Compound	Case	Theory	Remark	Binding energy to the surface (negative if bound) [eV]
GaEt3 adsorbed on bare α-quartz SiO2(0001), closed by siloxane bridges	coverage 0.70 per nm², intact	r2SCAN+rVV10	not checked against measurements	-0.64
Mo(NMe2)4 adsorbed on hydroxylated α-Al2O3(0001), with 15.3 bridging OH per nm²	coverage 0.73 per nm², intact	RPBE-D3//r2SCAN+rVV10	not checked against measurements	-0.86
Zr(NMe2)4 adsorbed on hydroxylated monoclinic HfO2(-111), with 2.3 terminal OH, 2.3 bridging OH and 2.3 H2O per nm²	coverage 0.76 per nm², intact	ωB97M-V//r2SCAN+rVV10	not checked against measurements; at best metastable, as a reacted form is lower in r2SCAN+rVV10	-1.88
Hf(OiPr)4 adsorbed on Si(100)-(2×1), with one OH and one H on each dimer, and every OH on the same side of the row	coverage 0.42 per nm², intact	RPBE-D3//r2SCAN+rVV10	not checked against measurements; counts from the monomer, though the vapour can be largely dimers	-1.16